Calculated properties

| crystal | symmetry | case | functional | result |
|---|---|---|---|---|
| simple cubic germanium | - | - | GGA-PBEsol | average DOS within approximately ±0.2 eV of the Fermi level 0.460 states/eV per atom; Fermi velocity averaged over the Fermi surface 14.24 10⁵ m/s |
| RhThSi₃(100) surface | I4mm, no. 107 | 6.4 Å film | r2SCAN+SOC | average DOS within approximately ±0.2 eV of the Fermi level 0.490 states/eV per atom |